Calculated properties

r2SCAN predicts that Ba₂GeAs₂ in P2₁/c has an absorption edge at α = 10 μm⁻¹ of 1.433 eV, a power reflection coefficient at 589 nm of 37.04 %, an index of refraction n for 589 nm light of 3.547, an Im(ñ) at 589 nm of 1.363, an index of refraction n for 193 nm light of 1.405 and an Im(ñ) at 193 nm of 2.015.